Simulation summary

O2* → 2 O* on dmbd-precovered Ru(10-15) (1.2 dmbd nm⁻²), 1.69 nm² cell, dmbd: 2,3-dimethylbutadiene; rev-vdW-DF2 (remark: this method missed its lab check on clean surfaces' barriers; an adsorbed state may be short-lived; it may split as it lands); activation barrier from the adsorbed reactant 0.01 eV
HI* dissociation into H* and I* on F-covered Mo(110) (10.7 F atoms nm⁻²), supercell area of 1.12 nm²; r²SCAN+rVV10//rev-vdW-DF2 (remark: the same calculation in rev-vdW-DF2 missed its lab check on clean surfaces' barriers; an adsorbed state may be short-lived; the layer has a lower arrangement that the search missed; the layer rearranges into a higher form than its reference, and a lower one may exist; the saddle is mainly another motion than the bond's breaking); activation barrier from the adsorbed reactant 0.08 eV